* AlN (aluminium nitride), Hf incorporated on the Al sublattice paired with Sc incorporated on the Al sublattice, charge 0, spin 1/2, about C1 symmetry, nucleus: Al with 4 N at 1.86 to 1.92 Å, 3.05 Å from the atom with the most spin: PBEsol on HSE06 geometries (remark: the isotropic part lacks core polarization) a$_{iso}$(²⁷Al) 6.85 MHz, ²⁷Al anisotropic hyperfine constant b (A∥ = a + 2b) 4.84 MHz